{"formula": "Si dangling bond (backed by two O and one Si) with added H near the interface of SiO2 on Si(110)", "case": "at a depth of 1.4 Å in amorphous SiO2 from interface 1", "xc": "DFT (r2SCAN)", "remark": "one site in one model; a lower structure may be missing; the same calculation in HSE06 missed its lab check", "energy change on passivation, with atoms exchanged with H2 molecules and the Fermi level at the centre of the silicon band gap (negative if energy is released) [eV]": -1.50}